First-principles data

| formula | space group | lab value | functional | result |
|---|---|---|---|---|
| LiSn | Imma | - | r2SCAN | density 5.04 g/cm^3; cohesion energy 2.73 eV atom⁻¹; electronic density of states at the Fermi level N(EF) 0.271 per eV per atom |
| potassium fluoride KF3 | R-3m, #166 | - | r2SCAN | density 2.75 g/cm^3; energy relative to competing phases 15 meV per atom; cohesion energy 2.43 eV atom⁻¹ |
| magnesium cadmium indium telluride Mg4Cd2In2Te | I4/mmm, #139 | - | PBE | density 5.24 g/cm^3; energy relative to competing phases 137 meV per atom; cohesion energy 1.74 eV atom⁻¹; electronic density of states at the Fermi level N(EF) 0.32 per eV per atom |
| SbF3 | Ama2, #40 | density 4.379 g/cm³ (orthorhombic, 294 K), cohesive energy 3.66 eV per atom (heats of formation) | r2SCAN+rVV10 | density 4.78 g/cm^3; energy relative to competing phases -79 meV per atom; cohesion energy 3.87 eV atom⁻¹ |
| alpha-LuAlB4 | - | - | r2SCAN | density 6.95 g/cm^3; energy relative to competing phases -42 meV per atom; cohesion energy 5.99 eV atom⁻¹; electronic density of states at the Fermi level N(EF) 0.12 per eV per atom |
| lanthanum lutetium scandium oxide LaLuSc2O6 | Pmn2_1, #31 | - | r2SCAN | density 6.57 g/cm^3; cohesion energy 7.15 eV atom⁻¹ |
| CsBi(IO3)4 | Cc | - | r2SCAN+rVV10 | density 5.69 g/cm^3; cohesion energy 3.10 eV atom⁻¹ |
| gamma′-GaSe | - | GaSe (hexagonal, layered): density 5.03 g/cm³ | r2SCAN+D4 | density 4.99 g/cm^3; energy relative to competing phases -88 meV per atom |